With PBEsol, we obtain for alpha-cesium lead trichloride (-0.5% (001) biaxial strain) an energy relative to the unstrained cell of 0.463 meV/atom and a mean in-plane stress, positive in tension of -0.335 GPa.
With r2SCAN, we obtain for hexagonal gadolinia (+1.5% (101̄0) biaxial strain) a magnetic moment of 2.80 μB/atom.